The (001) surface of nickel bismuth oxide NiBi$_2$O$_6$ (P4$_2$/mnm) (19.5 Å thick film) was studied in PET-OMat-S (machine-learned potential), where its γ$_{surf}$ equals 1.6 J m⁻².
Within PBEsol+SOC, LiCe$_2$O$_3$H(100) surface (Immm) (3.4 Å thick film) is found to have a γ$_{surf}$ of 0.9 J m⁻².
Within PBEsol, the (010) surface of titanium tantalum nitride Ti$_5$TaN$_6$ (C2/m) (9.0 Å thick film) is found to have a γ$_{surf}$ of 2.8 J m⁻².
Within r2SCAN+SOC, the (100) surface of Pd-Au-Cu compound Pd$_4$Au$_2$Cu$_5$ (C2/m) (12.8 Å thick film) is found to have a γ$_{surf}$ of 1.7 J m⁻².